DFT results

amorphous form of InGaZnO4, O atom (neighbours Zn at 1.89 Å (which has 4 O), Zn at 1.91 Å (3 O), In at 2.07 Å (5 O); 2.46 Å from the defect) at an O vacancy (charge 0; the missing O was bonded to 1 In, 1 Ga and 1 Zn; nearest metals In at 1.4 Å, Ga at 1.6 Å, Zn at 2.3 Å, Zn at 2.8 Å and Zn at 3.0 Å), 1 eV broadening, energy scale calibrated to ZnO's measured peak by r2SCAN with half a core hole (remark: such values missed their lab check; a learned potential made the glass) -> onset energy of the oxygen K-edge NEXAFS spectrum at the 0.25 Mb level 531.49 eV, O K-edge XAS intensity-weighted average energy (IWAE, 528–548 eV) 538.57 eV, X-ray energy at which the O K-edge absorption has its only peak 536.4 eV